We ran r²SCAN+rVV10 shifted to the HSE06 gap on Cs₂Zn(CO₃)₂ (space group R-3m) and found that its refractive index at long wavelengths is 1.69, its electronic permittivity is 2.86, its refractive index at 589 nm is 1.71, its birefringence at long wavelengths is 0.144, its birefringence at 589 nm is 0.153 and its Abbe number is 60.
When Ti₂ZnAl (space group P4/mmm) is calculated with DFT-r2SCAN, the log moment slope with log volume is 0.73 and the hydrostatic bulk modulus is 114 GPa.
When BiMg₂IrO₈ (space group Cmmm) is calculated with DFT-r2SCAN, the electrons per atom (filled shells, Bi 6s) is 1.1, the band centre from the Fermi level (filled shells, Bi 6s) is -9.02 eV, the electrons per atom (filled shells, Bi 6p) is 1.1, the band centre from the Fermi level (filled shells, Bi 6p) is -4.21 eV, the electrons per atom (filled shells, Ir 5d) is 5.9 and the band centre from the Fermi level (filled shells, Ir 5d) is -5.69 eV.
We ran r²SCAN+rVV10 on Zn3InSb3 (space group R-3) and found that its colour CIELAB (L*) is 75, its colour CIELAB (a*) is -1, its colour CIELAB (b*) is -6 and its colour CIELAB (C*) is 6.
When Mg₄Pd₇Si₆ (space group Im-3m) is calculated with DFT-r2SCAN (remark: metallic, and in good metals electrons carry most of the heat), the bulk over shear modulus is 1.76, the longitudinal sound speed is 5.89 km/s, the transverse sound speed is 3.35 km/s, the mean sound speed is 3.72 km/s, the Debye temperature is 446 K and the minimum lattice thermal conductivity is 1.1 W/(m K).
When DyCuPb (space group P6₃/mmc) is calculated with DFT-r2SCAN, the electrons per atom (filled shells, Pb 6p) is 3.3 and the band centre from the Fermi level (filled shells, Pb 6p) is -2.61 eV.
When C10H10BCl2F4Mo (space group Pmmn) is calculated with r²SCAN+rVV10, the field gradient Vzz (Mo) is -5.20 ×10²¹ V/m², the field gradient's asymmetry (Mo) is 0.97, the quadrupole coupling size (Mo) is 2.77 MHz, the highest NQR line (Mo) is 0.736 MHz, the field gradient Vzz (B) is -0.05 ×10²¹ V/m² and the field gradient's asymmetry (B) is 0.78.
When P₂Se₇ (space group P2₁/c) is calculated with r²SCAN+rVV10, the nearest neighbours (P–Se) is 2.10 Å and the nearest neighbours (Se–Se) is 2.33 Å.
When Y₂RuGa₈ (space group P4/mmm) is calculated with DFT-r2SCAN, the states at the Fermi level is 0.27 per eV per atom.
When Pu2O5 (space group C2/c) is calculated with r²SCAN+U, the electrons per atom (filled shells, Pu 6d) is 1.4, the band centre from the valence band top (filled shells, Pu 6d) is -3.92 eV, the electrons per atom (filled shells, Pu 5f) is 4.9, the band centre from the valence band top (filled shells, Pu 5f) is -1.61 eV, the electrons per atom (filled shells, O 2p) is 4.4 and the band centre from the valence band top (filled shells, O 2p) is -3.24 eV.
We ran DFT-r2SCAN on Sc₄CS₂ (space group Cmmm) and found that its colour CIELAB (L*) is 61, its colour CIELAB (a*) is 4, its colour CIELAB (b*) is -3 and its colour CIELAB (C*) is 5.
When InMoO₄ (space group P2₁/c) is calculated with r²SCAN+U shifted to the HSE06 gap, the theoretical onset above band gap is 0.15 eV, the onset of direct absorption at 10 per μm is 2.38 eV, the direct absorption at 589 nm is 6.2 per μm and the efficiency of an ideal solar cell 0.5 μm thick by direct absorption is 24.4 %.
We ran DFT-r2SCAN on Mg6AuIn2 (space group P-62m) and found that its plasma frequency is 5.26 eV, its rms Fermi velocity is 8.01 ×10⁵ m/s, its resistivity times mean free path is 15.4 ×10⁻¹⁶ Ω m², its lowest plasma frequency is 4.76 eV, its highest plasma frequency is 6.14 eV and its resistivity times mean free path along best axis is 12.4 ×10⁻¹⁶ Ω m².
When C12H18Cl4N2OZn (space group P-1) is calculated with r²SCAN+rVV10, the hole mass (at 3° from a) is 1.9 m_e and the hole mass (at 11° from the normal to the ac plane) is 25 m_e.
We ran DFT-r2SCAN on Ni₅Zn₂GaB₂ (space group P4/mbm) and found that its electrons per atom (filled shells, Ga 4p) is 2.8, its band centre from the Fermi level (filled shells, Ga 4p) is -4.29 eV, its electrons per atom (filled shells, B 2p) is 2.9 and its band centre from the Fermi level (filled shells, B 2p) is -5.07 eV.
When BaY₂MgO₅ (space group Immm) is calculated with DFT-r2SCAN, the distance to the next valence band is 0.00 eV.
We ran DFT-r2SCAN on Nb₆CoAs₂ (space group P-62m) and found that its interband ε2 (0.5 eV) is 94, its interband ε2 (0.75 eV) is 68, its interband ε2 (1 eV) is 46, its interband ε2 (1.25 eV) is 33, its interband ε2 (1.5 eV) is 33 and its interband ε2 (2 eV) is 25.
We ran DFT-HSE06 on Na3Pb2TcO6 (space group C2/m) and found that its theoretical gap of one spin is 2.15 eV.
When Ba₆AgAu₂N (space group R3) is calculated with DFT-r2SCAN, the theoretical band gap is 0.00 eV.
We ran DFT-r2SCAN on ZrNb3 (space group Immm) and found that its volume is 19.1 Å³ per atom.
We ran r²SCAN+rVV10 on Ag₂CdSnSeS₃ (space group Cm) and found that its electrons per atom (filled shells, Ag 4d) is 9.8, its band centre from the valence band top (filled shells, Ag 4d) is -3.20 eV, its electrons per atom (filled shells, Cd 4d) is 10, its band centre from the valence band top (filled shells, Cd 4d) is -8.45 eV, its electrons per atom (filled shells, Sn 5s) is 1.2 and its band centre from the valence band top (filled shells, Sn 5s) is -8.82 eV.
We ran DFT-r2SCAN on ScAlCr₂S₆ (space group R3) and found that its gap slope with pressure is 11.3 meV/GPa, its theoretical gap slope with log volume is -1.11 eV, its theoretical least direct gap slope with log volume is -0.68 eV, its log moment slope with log volume is 0.44 and its hydrostatic bulk modulus is 98.2 GPa.
When BaCo₂(PO₄)₂ (space group P-3) is calculated with r²SCAN+U, the bulk modulus is 78 GPa.
When Ba₂MgBi₂ (space group Cmc2₁) is calculated with r²SCAN+rVV10, the hole mass (along a) is 0.28 m_e, the hole mass (along b) is 0.75 m_e and the hole mass (along c) is 0.98 m_e.
We ran DFT-r2SCAN on Ba2MgAu3Ge4 (space group P-4m2) and found that its electrons per atom (filled shells, Ba 5p) is 6.0, its band centre from the Fermi level (filled shells, Ba 5p) is -13.38 eV, its electrons per atom (filled shells, Au 5d) is 9.6, its band centre from the Fermi level (filled shells, Au 5d) is -4.89 eV, its electrons per atom (filled shells, Ge 4s) is 1.7 and its band centre from the Fermi level (filled shells, Ge 4s) is -8.17 eV.
We ran r²SCAN+rVV10 on thallium monotelluride (space group I4/mcm) and found that its states at the Fermi level per eV per atom of its element (Tl 6s) is 0.095, its states at the Fermi level per eV per atom of its element (Tl 6p) is 0.042, its states at the Fermi level per eV per atom of its element (Te 5s) is 0.014 and its states at the Fermi level per eV per atom of its element (Te 5p) is 0.42.
We ran r²SCAN+rVV10 shifted to the HSE06 gap on Ag₂MgTiSe₄ (space group I-4) and found that its refractive index at long wavelengths is 2.65, its electronic permittivity is 7.00, its refractive index at 589 nm is 3.10, its birefringence at long wavelengths is 0.065, its birefringence at 589 nm is 0.087 and its onset of direct absorption at 1 per μm is 2.40 eV.
We ran r²SCAN+rVV10 on GaBrCl (space group C2/m) and found that its formation energy is -1.04 eV per atom.
We ran DFT-r2SCAN on LaScIr₂Ga₂ (space group P-3m1) and found that its interband ε2 (3 eV) is 11 and its interband ε2 (5 eV) is 6.5.
When marcasite-type nickel diarsenide is calculated with DFT-r2SCAN, the field gradient Vzz (Ni) is 0.72 ×10²¹ V/m², the field gradient's asymmetry (Ni) is 0.38, the quadrupole coupling size (Ni) is 2.82 MHz, the highest NQR line (Ni) is 1.44 MHz, the field gradient Vzz (As) is 7.03 ×10²¹ V/m² and the field gradient's asymmetry (As) is 0.38.
When Rb₂AgBiF₆ (space group P2₁/c) is calculated with DFT-r2SCAN, the electrons per atom (filled shells, Bi 6p) is 1.0, the band centre from the valence band top (filled shells, Bi 6p) is -5.41 eV, the electrons per atom (filled shells, F 2p) is 5.7 and the band centre from the valence band top (filled shells, F 2p) is -4.01 eV.
We ran DFT-r2SCAN on Ru-99 Mossbauer data on Sc₅RuCu₄ (space group P4/mmm) and found that its isomer shift against Ru metal (Ru) is -0.04 mm/s, its quadrupole coupling (Ru) is 0.40 mm/s, its field gradient Vzz (Ru) is 5.11 ×10²¹ V/m² and its field gradient's asymmetry (Ru) is 0.00.